DFT results

formula, symmetry, method, states at the Fermi level [per eV per atom]
Ir3Mg13, R-3c, r²SCAN, 0.52
FeIr5Rh2, I4/mmm, r²SCAN, 0.87
Hf2N6Sc3Ta, C2/m, r²SCAN, 0.27
MoNiRu, P21/m, r²SCAN, 0.77
Ca3Ge4Ni2, C2/m, r²SCAN, 0.39
GePdSr, P213, r²SCAN, 0.21
LaCuON, P4/nmm, r²SCAN, 0.12
AuCu6Zn5, Immm, r²SCAN, 0.26
IrNi8Pt2, P-1, r²SCAN, 0.99
MgAgAu4Al2, R-3m, r²SCAN, 0.25
Al3C3Ti2W4, C2/c, r²SCAN, 0.41
Ir4PtV5, P4/mmm, r²SCAN, 0.96
Ge6Pd4Sc5, Immm, r²SCAN, 0.26
DyGaNi, Pnma, r²SCAN, 0.57
Ba2GaMg6Zn, R-3m, r²SCAN, 0.36
CaCu2Y, P4/mmm, r²SCAN, 0.72
AsCoY2, Amm2, r²SCAN, 0.39
CuGa3Sr, Cmcm, r²SCAN, 0.34
Ca11In9Pd4, Cmmm, r²SCAN, 0.57
Se6Ta2Zr, C2/m, r2SCAN+rVV10, 0.47
CdGe2Tb2, P4/mbm, r²SCAN, 0.29
A15 Nb3Ga, Pm-3n, r²SCAN, 1.55
InNa2NpSe4, P2/m, r2SCAN+rVV10, 0.14
FePd8Zn2, Immm, r²SCAN, 0.52